Computed values

interstitial Cl in non-crystalline In-Zn oxide of metal ratio In:Zn = 2:1 (at a site where it relaxes in charge state -1 to a chloride ion with one Cl–Zn bond of 2.51 Å and two Cl–In bonds of 2.63 and 2.71 Å, Fermi level at the CBM, relative to ½Cl₂) was studied in HSE06 (relaxed in HSE06) (remark: a learned potential made the glass; not checked against measurements; one site in one model; the glass itself moved as HSE06 relaxed it), where its formation energy (charge -1) equals -0.35 eV.
An N atom (in C12H29N3Ta; bonded to 2 C and Ta, and to Zr of the surface) of the adsorbed product of the step O-H* + Ta(NtBu)(NEt2)3 → O-Ta(NtBu)(NEt2)2* + HNEt2 on hydroxylated m-ZrO₂(001) slab with 7.5 bridge-bonded OH per nm² of surface (adsorbed at a surface density of 0.93 × 10¹⁴ per cm²) was studied in r2SCAN ΔSCF on r2SCAN+rVV10 geometries (remark: not checked against measurements; the product may have lower forms), where its core-level N 1s binding-energy shift (relative to N bonded to 2 C and Ta in gaseous Ta(NtBu)(NEt2)3) equals -0.30 eV, its initial-state part of the N 1s shift (relative to N bonded to 2 C and Ta in gaseous Ta(NtBu)(NEt2)3) equals 0.69 eV and its final-state (screening) part of the N 1s shift (relative to N bonded to 2 C and Ta in gaseous Ta(NtBu)(NEt2)3) equals -0.99 eV.
Within HSE06 hybrid DFT, C on Si's site next to a vacancy of Si in 4H-SiC [P63mc] (on the hexagonal site of Si and the hexagonal site of Si, net spin 1 μB at charge +1 and 0 μB at charge 0) (remark: the same atoms are lower as another defect; may be a broken-symmetry spin state; the spin is unsure; such values missed their lab check) is found to have a relaxation energy (charge +1, from the geometry of charge 0) of 0.44 eV, a Huang Rhys factor (charge +1, from the geometry of charge 0) of 14, an effective phonon energy (charge +1, along the +1/0 configuration coordinate) of 27 meV, a relaxation energy (charge 0, from the geometry of charge +1) of 0.97 eV, a Huang Rhys factor (charge 0, from the geometry of charge +1) of 15 and an effective phonon energy (charge 0, along the +1/0 configuration coordinate) of 63 meV.
Zr–O bond scission in Zr(OH)F₂-OZr(OH)₃, a molecular model of ZrO₂, via acidic hydrolysis with H₃O⁺ in water (explicit solvation by 3 extra waters, 1 molar etchant, hydrolytic mechanism) was studied in PBE0-D3(BJ)/SMD//B3LYP-D4 (remark: this method missed its lab check; includes the metal's uptake of water; the metal may hold too few waters; forms with a further bridge, which can be much lower, were left out), where its Gibbs energy of the reactant complex relative to the separated reactants (25 °C) equals -90.5 kJ/mol, its Gibbs energy of the transition state relative to the separated reactants (Zr-O breaks, 25 °C) equals -40.2 kJ/mol and its Gibbs energy of the product complex relative to the separated reactants (25 °C) equals -66.0 kJ/mol.
Within r2SCAN ΔSCF, a Pb dopant on a Mg site in rock-salt MgO (charge +2, atom: Mg with 6 O at 2.04 to 2.17 Å, 3.1 Å from the defect) (remark: such values missed their lab check, which had only other elements; the frozen core may make Mg's shifts 10 to 20% too large) is found to have a core-level Mg 2p binding-energy shift (relative to the perfect crystal) of 0.90 eV, an initial-state part of the Mg 2p shift (relative to the perfect crystal) of 0.92 eV and a final-state (screening) part of the Mg 2p shift (relative to the perfect crystal) of -0.02 eV.
one Cl atom on suspended monolayer hexagonal BN with a tetravacancy of one B and its three bonded neighbours (saddle-point configuration for penetration) was studied in r2SCAN+rVV10 (remark: bonds of the sheet break open; within the noise), where its harmonic wavenumber of the guest with the sheet held still (3rd highest mode, negative if imaginary) equals -53 cm-1.
the first saddle point on the aqueous acid-hydrolysis path with H₃O⁺ for Si-O bond cleavage in the SiO₂ model cluster Si(OSiH₃)F₂-OSiH₃ (1 further explicit water, etchant at 1 mol/L, associative path; at this point: Si-O forms) was studied in B3LYP-D4/C-PCM, where its Si-O distance (bond to the leaving group) equals 1.605 Å, its magnitude of the imaginary frequency equals 117 cm-1, its Si-O distance (forming bond) equals 2.262 Å and its angle between the forming bond and the bond to the leaving group equals 81 degrees.
cubic InSb [F4̄3m, cubic] (pure shear stress on the (111) plane in the [1̄1̄2] direction) was studied in r2SCAN meta-GGA, where its stiffness of the softest long-wavelength acoustic wave (at 28% shear strain) equals 1.6 GPa.
Within harmonic transition-state theory on r2SCAN+rVV10//rev-vdW-DF2, N₂H₄* → NH₂NH* + H* on Ru(0001) precovered with 11.8 F/nm² (slab cell with a surface area of 1.02 nm²) (remark: the same calculation in rev-vdW-DF2 missed its lab check on clean surfaces' barriers; the barrier may be too high, as the path starts above the reactants' lowest state; any barrier to entering the layer is left out) is found to have a log10 of the reaction probability per collision from the gas (300 °C, if the layer doesn't block it) of 0.0.
Within G0W0@ωB97X-D3(BJ)//ωB97X-D3(BJ), gaseous Mo(CO)2(PMe3) (name: dicarbonyl(trimethylphosphine)molybdenum) (remark: not checked against measurements) is found to have a binding energy of occupied level 7 (counted from the highest, with levels of like energy grouped) of 13.5 eV, a binding energy of occupied level 8 (counted from the highest, with levels of like energy grouped) of 13.8 eV, a binding energy of occupied level 9 (counted from the highest, with levels of like energy grouped) of 14.3 eV, a binding energy of occupied level 10 (counted from the highest, with levels of like energy grouped) of 14.3 eV, a binding energy of occupied level 11 (counted from the highest, with levels of like energy grouped) of 15.0 eV and a binding energy of occupied level 12 (counted from the highest, with levels of like energy grouped) of 15.4 eV.
bcc Mo Σ3 (111)[11̄0] symmetric tilt grain boundary containing Cr solute (one segregated atom for every 0.69 nm² of boundary) was studied in RPBE (remark: the same calculation in r2SCAN missed its lab check), where its segregation energy from a substitutional site in bulk Mo (negative if bound) (most stable site) equals -0.58 eV.
Within r2SCAN+rVV10, the reaction O-GaMe2* + tBuOH → O-GaMe(OtBu)* + CH4 (co-reactant's ligand exchange; following O-H* + GaMe3 → O-GaMe2* + CH4; the grafted Ga is bonded to one O and one OH of the surface) on hydroxylated α-cristobalite SiO₂(101) (single silanols, 4.9 OH/nm²) (A_cell = 1.63 nm²) is found to have a Ga-O distance at the transition state (a bond that the reaction forms) of 1.99 Å, a H-O distance at the transition state (a bond that the reaction forms) of 1.37 Å, a H-C distance at the transition state (a bond that the reaction forms) of 1.33 Å, a O-H distance at the transition state (a bond that the reaction breaks, shorter of two) of 1.09 Å, a O-H distance at the transition state (a bond that the reaction breaks, longer of two) of 1.33 Å and a Ga-C distance at the transition state (a bond that the reaction breaks) of 2.10 Å.
An O atom (neighbours Ga at 1.86 Å (which has 4 O), In at 2.13 Å (5 O), In at 2.14 Å (6 O); 3.25 Å from the defect) at an O vacancy (charge +2; the missing O was bonded to 2 In and 1 Ga; nearest metals In at 2.1 Å, In at 2.4 Å, Ga at 2.8 Å, Ga at 3.1 Å and Zn at 3.3 Å) in amorphous In-Ga-Zn-O (In:Ga:Zn = 2:3:1) was studied in r2SCAN with half a core hole (remark: such values missed their lab check; a learned potential made the glass; includes a lasting rearrangement of the glass), where its shift of the onset of the O K-edge absorption (relative to the same atom without the defect) equals -0.58 eV and its shift of the centroid of the O K-edge absorption (relative to the same atom without the defect) equals 0.27 eV.
Within HSE06 hybrid DFT, monoclinic (P21/c) ZrO2 with Ba on 3.12% of the cation sites and Mo on 3.12% of the cation sites (stress-free, one quasi-random Zr30BaMoO64 cell) (remark: not checked against measurements) is found to have a theoretical band gap (counting any defect levels) of 3.12 eV.
tetragonal (P4mm) KNbO₃(001) sandwiched between short-circuited Ir(001) electrodes (16 cation planes thick, ending in NbO2 below and KO above, fcc Ir strained to fit the film, abrupt single-domain model, polarized toward the top interface, at the interface that the polarization points toward) was studied in r2SCAN+rVV10 (remark: not checked against measurements), where its areal density of contacts from the film's O to the electrode's Ir equals 6.3 per nm², its shortest length of contacts from the film's O to the electrode's Ir equals 2.27 Å, its mean length of contacts from the film's O to the electrode's Ir equals 2.27 Å, its areal density of contacts from the film's K to the electrode's Ir equals 31.7 per nm², its shortest length of contacts from the film's K to the electrode's Ir equals 2.77 Å and its mean length of contacts from the film's K to the electrode's Ir equals 3.57 Å.
An O atom (neighbours Ga at 1.83 Å (which has 4 O), Ga at 1.86 Å (5 O), Ga at 2.05 Å (5 O); H at 2.28 Å; 2.28 Å from the defect) at interstitial H (charge -1; as H on metal; nearest metals Ga at 1.5 Å, Ga at 1.7 Å, Ga at 2.9 Å, In at 3.0 Å and In at 3.3 Å) in amorphous In-Ga oxide (In:Ga = 1:1) was studied in r2SCAN ΔSCF (remark: not checked against measurements; a learned potential made the glass; usually not the lowest form at this charge; without the cell's charged background, about 0.2 eV higher per unit of positive charge), where its core-level O 1s binding-energy shift (relative to its element's mean in the defect-free film) equals 0.03 eV.